Simulation summary

At the HSE06 (partly with r2SCAN force constants) + T-matrix and Boltzmann transport level, As(i) in zinc-blende gallium phosphide [F-43m, No. 216] (net charge -1 per defect, number density 1 x 10^20/cm^3, scattering by free charge carriers excluded) (remark: the same calculation in r2SCAN missed its lab check on dopants that give free carriers; the defect's scattering is probably a little low; from a small supercell, whose images affect the defect strongly) shows a reduction of the lattice thermal conductivity at 300 K of 78 % and an added thermal resistivity at 300 K of 31 m K/kW.
At the HSE06 (partly with r2SCAN force constants) + T-matrix and Boltzmann transport level, Sb on Se's site in zinc-blende ZnSe [F-43m] (charge -1, no free-carrier scattering, 1e20 defects/cm³) (remark: the same calculation in r2SCAN missed its lab check on dopants that give free carriers; the defect's scattering is probably a little low; the change in the bonds probably reaches beyond the atoms calculated) shows a reduction of the lattice thermal conductivity at 300 K of 15 % and an added thermal resistivity at 300 K of 9.8 m K/kW.
According to PBEsol (partly with r2SCAN force constants) + T-matrix and Boltzmann transport, Cr on C's site in 3C-SiC [F-43m] (charge +2, 2 unpaired electrons, Cr relaxed off the site, like an interstitial beside a vacancy, no free-carrier scattering, 1e20 defects/cm³) (remark: the same calculation in r2SCAN missed its lab check on dopants that give free carriers; the defect's scattering is probably a little low; leaves out scattering by the defect's spin or reorientation; may not be converged in the phonon mesh; from a small supercell, whose images affect the defect strongly; the force constants are rough; sensitive to a small gap between the defect's levels) has a reduction of the lattice thermal conductivity at 300 K of 74 % and an added thermal resistivity at 300 K of 5.9 m K/kW.
At the HSE06 (partly with r2SCAN force constants) + T-matrix and Boltzmann transport level, Cl(O) in rutile tin dioxide [P42/mnm, No. 136] (defect charge +1, conc. 1E20 cm-3, w/o free-carrier scattering, directional avg.) (remark: the same calculation in r2SCAN missed its lab check on dopants that give free carriers; the defect's scattering is probably a little low; rough, as an atom is too loosely held to be harmonic) shows a reduction of the lattice thermal conductivity at 300 K of 19 % and an added thermal resistivity at 300 K of 5.0 m K/kW.
According to HSE06 (partly with r2SCAN force constants) + T-matrix and Boltzmann transport, Sc on Al's site in alpha-Al2O3 [R-3c] (charge -1, 1 unpaired electron, no free-carrier scattering, 1e20 defects/cm³, averaged over directions) (remark: the same calculation in r2SCAN missed its lab check on dopants that give free carriers; the defect's scattering is probably a little low; leaves out scattering by the defect's spin or reorientation) has a reduction of the lattice thermal conductivity at 300 K of 22 % and an added thermal resistivity at 300 K of 7.4 m K/kW.
At the r2SCAN + T-matrix and Boltzmann transport level, Na(In) in indium gallium zinc oxide [R3m, No. 160] (ordered supercell, charge state 0, 1E+20 defects/cc, isotropic average) (remark: this method missed its lab check; the real, disordered material conducts heat much less well; probably a little high, from the phonon mesh) shows a reduction of the lattice thermal conductivity at 300 K of 33 % and an added thermal resistivity at 300 K of 21 m K/kW.